Formula & Space group & Case & Theory & Remark & Result \\
\hline
NH2NH(ads) on PhEt/Ru(0001) (PhEt coverage 1.3 nm⁻²) & - & 1.59 nm² cell, PhEt: ethylbenzene & rev-vdW-DF2 & - & net Bader charge on the adsorbate -0.31 e; work function change on adsorption -0.41 eV; highest harmonic wavenumber of the adsorbate 3344 cm-1 \\
t-Hf0.5Zr0.5O2:Zn (P42/nmc) with 9.38% Zn on the cation sublattice and 4.69% charge-compensating V_O on the O sublattice & - & stress-free, one quasi-random Zr15Hf14Zn3O61 cell & HSE06 on r2SCAN+rVV10 geometries & not checked against measurements; the tetragonal cell is distorted, and is tetragonal only on average & highest filled level relative to the polar Pca21 phase's (aligned at the anions) -0.07 eV; lowest empty level relative to the polar Pca21 phase's (aligned at the anions) 0.31 eV \\
HF-mediated Si–O bond scission in the SiO2 model cluster Si(OH)F2-OSiH3 in water & - & 3 further explicit waters, etchant at 1 mol/L, associative path & ωB97M-V/SMD//B3LYP-D4 & this method missed its lab check & electronic energy of the reactant complex relative to the separated reactants -32.5 kJ/mol; electronic energy of the first transition state relative to the separated reactants (Si-F forms and 2 H transfers) -20.7 kJ/mol; electronic energy of the first intermediate relative to the separated reactants (adduct) -53.1 kJ/mol; electronic energy of the second transition state relative to the separated reactants (H transfer) -29.7 kJ/mol; electronic energy of the second intermediate relative to the separated reactants (adduct) -34.1 kJ/mol; electronic energy of the third transition state relative to the separated reactants (Si-O breaks) -25.7 kJ/mol \\
low-density non-crystalline InGaZnO4 (mass density 4.75 g/cm³) & - & O atom (bonded to 2 In and 1 Ga; 3.32 Å from the defect) at an O vacancy holding one H (charge -1; as H on metal; the missing O was bonded to 3 In; nearest metals In at 2.0 Å, In at 2.2 Å, In at 2.3 Å, Ga at 3.2 Å and Zn at 3.6 Å) & LAK on r2SCAN geometries & such values missed their lab check; a learned potential made the glass; it may ionize in a larger cell; metals trap two of the electrons, and in HSE06 such forms are almost never as stable as charge +1 & quadrupole coupling C_Q of ¹⁷O 5.17 MHz \\
AlTi2C & P63/mmc & interstitial Ag atom & PBEsol on r2SCAN geometries & not checked against measurements & solution energy (against bulk Ag) 1.14 eV \\
Si occupying Cu sites at the (211) twin boundary of θ-CuAl2 & - & substituting on the most open Cu site, one solute atom per 0.74 nm² & DFT (r2SCAN) & not checked against measurements & segregation energy from a substitutional site in bulk CuAl2 (negative if bound) 0.11 eV \\
(101) face of alpha-cristobalite SiO2 carrying 4.9 hydroxyls per square nanometre as single silanols & - & C atom (in C8H21HfN2O2; bonded to 3 H and C; one of 2 alike) of the adsorbed product of the step O-Hf(NEtMe)3* + glycol → O-Hf(NEtMe)2(OCH2CH2OH)* + HNEtMe (earlier: Hf(NEtMe)4 binds at O-H and loses NEtMe as HNEtMe), coverage 0.61 per nm² & PBEsol ΔSCF on r2SCAN+rVV10 geometries & not checked against measurements; the product may have lower forms & core-level C 1s binding-energy shift (relative to C bonded to 3 H and C in gaseous Hf(NEtMe)4) -0.21 eV \\
the second transition state in the aqueous cleavage of the Ge-O bond of GeCl(OH)2-OGeH3 (a cluster model of GeO2) by F⁻ & - & 3 further explicit waters, etchant at 1 mol/L, associative path; at this point: Ge-O forms & ωB97M-V/SMD//B3LYP-D4 & - & Ge-O Wiberg bond order (bond to the leaving group) 0.68; intrinsic atomic orbital charge on the central Ge 1.58 e; intrinsic atomic orbital charge on the leaving O -0.91 e; Ge-O Wiberg bond order (forming bond) 0.10 \\